Calculated properties

single Mo adatom on the Cu(111) surface alloy with 25 at.% Pd in the outermost layer / transition-state theory on RPBE with r2SCAN+rVV10's prefactor (remark: not checked against measurements; the added element's arrangement is assumed; only a scale, as the barrier is under 3 kT) / rate per path of hopping in the easiest direction (100 °C) 9.4e+10 s⁻¹ / rate per path of hopping in the easiest direction (250 °C) 1.9e+11 s⁻¹ / rate per path of hopping in the easiest direction (400 °C) 2.8e+11 s⁻¹